1. yttrium aluminum nitride (YAl3N4) [Cm, monoclinic], Ag substituting for Y, atomically ordered alloy: HSE06 closest silver–nitrogen distance, charge state -2 2.23 Å, off-centre displacement of the Ag atom at charge -2 0.15 Å